With harmonic transition-state theory on optB88-vdW//rev-vdW-DF2, we obtain for *AlHF2 → *AlHF + *F over Ir(111) (remark: the same calculation in rev-vdW-DF2 missed its lab check on barriers; the barrier may be too low, as DFT didn't follow the whole path; the barrier may be far too high, as the path may not begin at the reactant's lowest pose) a log₁₀ of the surface reaction probability per collision from the gas phase at 300 °C of -4.1.
Calculations on the reaction SiH4* → SiH3* + H* on Si-terminated C54-TiSi2(111) precovered with 17.6 Ti per nm² (1.36 nm² cell) with harmonic transition-state theory on rev-vdW-DF2 (remark: this method missed its lab check on clean surfaces' barriers; the program warned about an electronic state; the saddle is mainly another motion than the bond's breaking) yield a log₁₀ of the surface reaction probability per collision from the gas phase at 300 °C of 0.0.
Calculations on the elementary step HCOOH* → HCOO* + H* over Mo(110) in the presence of 1.7 adsorbed PhEt molecules per nm² (1.75 nm² cell, PhEt: ethylbenzene) with harmonic transition-state theory on r2SCAN+rVV10//rev-vdW-DF2 (remark: the same calculation in rev-vdW-DF2 missed its lab check on clean surfaces' barriers; the search may have missed a lower arrangement of the layer; any barrier to entering the layer is left out) yield a log10(reaction probability per collision from the gas) at 300 °C, site blocking by the layer ignored of 0.0.
With harmonic transition-state theory on optB88-vdW//rev-vdW-DF2, we obtain for the reaction Cu(acac)2* → Cu(CH3C(O)CHC(CH2)O)(acac)* + H* on Al-terminated θ-CuAl2(001) precovered with 2.7 CH3CH(CH2)CH3 per nm² (1.83 nm² cell, acac: acetylacetonate) (remark: the same calculation in rev-vdW-DF2 missed its lab check on clean surfaces' barriers; the surface itself rearranges; the search may have missed a lower arrangement of the layer; may be too fast, as any rise to the separated fragments isn't counted) a log10(reaction probability per collision from the gas) at 300 °C, site blocking by the layer ignored of 0.0.
Calculations on the elementary step CH3CH2OH* → CH3CH2O* + H* over Ru(0001) in the presence of 1.3 adsorbed PhEt molecules per nm² (1.59 nm² cell, PhEt: ethylbenzene) with harmonic transition-state theory on rev-vdW-DF2 (remark: this method missed its lab check on clean surfaces' barriers; any barrier to entering the layer is left out) yield a log10(reaction probability per collision from the gas) at 300 °C, site blocking by the layer ignored of -2.0.
Calculations on the reaction AlH3(N(CH3)3)* → AlH2(N(CH3)3)* + H* on Al/Sc-terminated Al3Sc(111) precovered with 6.9 Cl per nm² (1.16 nm² cell) with harmonic transition-state theory on optB88-vdW//rev-vdW-DF2 (remark: the same calculation in rev-vdW-DF2 missed its lab check on clean surfaces' barriers; may be too fast, as any rise to the separated fragments isn't counted) yield a log10(reaction probability per collision from the gas) at 300 °C, site blocking by the layer ignored of 0.0.
With harmonic transition-state theory on rev-vdW-DF2, we obtain for the reaction AlH2(EtCp)* → AlH2* + (EtCp)* on Al/Ir-terminated IrAl(110) (remark: this method missed its lab check on barriers; the path may rise further; only an estimate, as no saddle converged) a log₁₀ of the surface reaction probability per collision from the gas phase at 300 °C of 0.0.
With harmonic transition-state theory on rev-vdW-DF2, we obtain for the reaction Al(C2H5)3* → Al(C2H5)2* + C2H5* on Al/Ni-terminated NiAl(110) precovered with 4.3 CO per nm² (0.94 nm² cell) (remark: this method missed its lab check on clean surfaces' barriers; may be too fast, as any rise to the separated fragments isn't counted) a log10(reaction probability per collision from the gas) at 300 °C, site blocking by the layer ignored of 0.0.